Task: estimate the ωB97M-V//ωB97X-D3(BJ) result for the gas-phase dissociative ionization e⁻ + IrCp(PF3) → Ir(PF3) + Cp⁺ + 2 e⁻ (remark: not checked against measurements; a ground state's spin is unsure).
Answer: reaction threshold energy from thermochemistry at 0 K 11.56 eV

Q: What does r2SCAN+rVV10//rev-vdW-DF2 give for the reaction H₂* + O* → OH* + H* on W(110) (remark: the same calculation in rev-vdW-DF2 missed its lab check)?
A: The activation energy relative to the separately adsorbed reactants is 1.09 eV.

Q: What does optB88-vdW//rev-vdW-DF2 give for the reaction Ir(acac)3* → Ir(acac)2* + acac* on Ir(111) precovered with 3.7 NH per nm² (1.61 nm² cell, acac: acetylacetonate) (remark: the same calculation in rev-vdW-DF2 missed its lab check on clean surfaces' barriers; the search may have missed a lower arrangement of the layer; the clean surface was searched harder than the layer; it binds differently on the clean surface; the clean surface's value is doubtful)?
A: The ΔETS relative to the clean surface (gas-phase reference for both) is 1.23 eV.

Task: estimate the r2SCAN+rVV10 result for one HCl molecule in SiO₂ glass with six Si atoms per OH group (represented by Si₃₆O₇₅H₆) (at one cell's bottleneck, in a ring of 10 Si and 10 O atoms, centred 0.68 Å from the nearest atom of the undisturbed glass, closest contact H to O 1.56 Å, at the transition state) (remark: the glass is a bond-switching model; the top is approximate, as no saddle converged).
Answer: QTAIM charge of the molecule -0.01 e, internuclear distance of the molecule's bond 1.335 Å, max. glass-atom displacement 1.59 Å and host strain energy 1.69 eV

Task: estimate the r2SCAN result for a copper atom occupying a carbon lattice site in 3C-silicon carbide (charge +3, Cu relaxed off the site, like an interstitial beside a vacancy).
Answer: on-site spring constant k_min of copper in the most compliant direction 9.2 eV/Å², middle eigenvalue of the on-site force-constant matrix of Cu 14.7 eV/Å² and maximum principal value of the onsite force-constant tensor Φii of the copper atom 14.7 eV/Å²

Q: What does r2SCAN with semicore states give for a Zn atom (bonded to 5 O at 1.95 to 2.19 Å) in amorphous In-Ga-Zn-O (In:Ga:Zn = 4:2:3) (defect-free, quenched sample 1) (remark: such values missed their lab check; a learned potential made the glass)?
A: The ⁶⁷Zn NQCC (C_Q) is -13.6 MHz.

Q: What does ωB97X-D3(BJ) give for gaseous [(AlF3)2]⁻ (doublet, rearranged, anion of: aluminium trifluoride dimer)?
A: The lowest spin population on an individual fluorine atom from Hirshfeld analysis is 0.00 and the max. Hirshfeld spin on any one F atom is 0.05.

Q: What does scalar-relativistic Hartree-Fock give for a two-atom system of uncharged Mo and Pt in free space (lowest electronic state found, head-on collision, by centre-of-mass energy) (remark: not checked against measurements)?
A: The minimum approach distance at an energy of 300 eV is 0.962 Å, the minimum approach distance at an energy of 1000 eV is 0.729 Å and the minimum approach distance at an energy of 3000 eV is 0.533 Å.

Q: What does transition-state theory on optB88-vdW//r2SCAN+rVV10 give for tricarbonyl(2,3-dimethylbutadiene)ruthenium adsorbed on silicon (100) surface, 2×1 dimer reconstruction, with one chlorine atom on each dimer atom (1.18 nm² cell) (remark: not checked against measurements)?
A: The log10(k_des/s⁻¹) for molecular desorption at 150 °C is 10.8, the log10(k_des/s⁻¹) for molecular desorption at 250 °C is 12.2 and the log10(k_des/s⁻¹) for molecular desorption at 350 °C is 13.1.

Task: estimate the transition-state theory on optB88-vdW//r2SCAN+rVV10 result for Ge2H6 adsorbed on amorphous Si3N4 with 4.3 NH2 and 4.3 NH per nm² (1.16 nm² cell) (remark: not checked against measurements; one patch of a glass that a learned potential made; the slab has a lower form).
Answer: activation energy of non-dissociative desorption at 250 °C (Arrhenius) 0.44 eV, log10(k_des/s⁻¹) for molecular desorption at 150 °C 10.7, log10(k_des/s⁻¹) for molecular desorption at 250 °C 11.7, log10(k_des/s⁻¹) for molecular desorption at 350 °C 12.4 and log10(k_des/s⁻¹) for molecular desorption at 450 °C 12.9

Task: estimate the r2SCAN result for a missing oxygen atom adjacent to a carbon atom occupying an aluminum lattice site in sapphire (alumina) (charge +3, C1 symmetry, local vibrational mode: the 2nd highest of 3) (remark: its lab check passed, but had no case like this).
Answer: harmonic isotope shift ν(¹³C) − ν(¹²C) for substitution of the defect C atom -41.5 cm⁻¹

Q: What does r2SCAN give for a native oxygen interstitial adjacent to a sulfur atom occupying an oxygen lattice site in alpha-quartz silica [#154] (charge 0, C1 symmetry, local vibrational mode: the only one, mainly a stretch of Si-O, in a phonon gap)?
A: The fractional contribution of the defect's oxygen atom to the kinetic energy of the mode is 0.61, the kinetic energy fraction of the mode localized on a Si neighbor at 1.63 Å from the defect O is 0.27, the mode kinetic energy fraction on S at 1.69 Å from the defect's O is 0.03 and the angle between the c axis and the displacement of the defect O atom is 70 °.